Task: estimate the DFT (r2SCAN) result for a N dopant on an O site (4-fold site) in monoclinic NaC2O2 (P21/c) (doped with 12.5% nitrogen).
Answer: theoretical energy gap between occupied and unoccupied states 1.083 eV

Q: What does DFT (r2SCAN) give for a Ca dopant on a Cr site in C40 chromium disilicide (substituted fraction x = 1/9) (remark: doubtful: the moment doesn't fit the electron count, so bands are partly filled on this k-mesh)?
A: The theoretical energy gap between occupied and unoccupied states is 0.000 eV.

Task: estimate the hybrid DFT (HSE06) result for a Ni dopant on a Cu site in stannite copper zinc germanium sulfide (substituted fraction x = 1/10).
Answer: theoretical energy gap between occupied and unoccupied states 1.448 eV, net μ_spin per cell 1 Bohr magnetons and highest spin moment of any atom 0.911 Bohr magnetons

Q: What does PBEsol+U give for a neutral Zn-on-Bi antisite (site 1 of 2) in ZnBi2MnO6 (R3) (30-atom cell)?
A: The theoretical energy gap between occupied and unoccupied states is 0.313 eV.

Task: estimate the r2SCAN+SOC result for triclinic Pb7S2Te5 (P-1).
Answer: theoretical energy gap between occupied and unoccupied states 0.163 eV

Task: estimate the DFT (r2SCAN) result for an O dopant on a S site in monoclinic LiSbS (P21/m) (substituted fraction x = 1/8).
Answer: theoretical energy gap between occupied and unoccupied states 0.000 eV

Task: estimate the DD-PBE0 result for a vanadium dopant on an Al site in elpasolite-type AlNaRb2F6 (substituted fraction x = 1/4).
Answer: theoretical energy gap between occupied and unoccupied states 8.066 eV, net μ_spin per cell 2 Bohr magnetons and highest spin moment of any atom 1.881 Bohr magnetons

Task: estimate the DFT (PBEsol) result for a neutral In vacancy (site 2 of 8) in In8P5As3 (P3m1) (48-atom cell) (remark: doubtful: the moment doesn't fit the electron count, so bands are partly filled on this k-mesh).
Answer: theoretical energy gap between occupied and unoccupied states 0.000 eV